Simulation summary

Q: What does HSE06 + transition-state theory with r²SCAN prefactors give for H interstitial in amorphous Ga2O3 (N = 180 atoms, sample 4) (remark: a learned potential made the glass; the activation energy is too high, to judge by measurements)?
A: The log10 of the defect's diffusivity in cm²/s (at 100 °C, Fermi level at the conduction band minimum, with trapping at charge -1) is -20.3, the log10 of the defect's diffusivity in cm²/s (at 200 °C, Fermi level at the conduction band minimum, with trapping at charge -1) is -16.3, the log10 of the defect's diffusivity in cm²/s (at 300 °C, Fermi level at the conduction band minimum, with trapping at charge -1) is -13.7 and the log10 of the defect's diffusivity in cm²/s (at 400 °C, Fermi level at the conduction band minimum, with trapping at charge -1) is -11.9.

Q: What does r²SCAN+rVV10//rev-vdW-DF2 give for the reaction Al(C2H5)3* + Ti(N(CH3)2)2Cl2* → Al(C2H5)3Cl* + Ti(N(CH3)2)2Cl* on Al-terminated γ-TiAl(110) (remark: this method puts whole depositions too far uphill; the slab's lower magnetic state isn't used)?
A: The reaction energy (each species adsorbed separately) is 0.42 eV.

Task: estimate the r²SCAN-D4//ωB97X-D3(BJ) result for H⁺ fragment ion production via e⁻ + YH2(OH) → YH(OH) + H⁺ + 2e⁻ in the gas phase (remark: not checked against measurements).
Answer: thermochemical threshold energy at 0 K 16.49 eV

Q: What does r²SCAN+rVV10 give for the etch reaction LiF(s) + CH3CN(g) → LiF(CH3CN)(g) of LiF bulk phase (Fm-3m)?
A: The overall reaction energy per atom removed is 2.19 eV.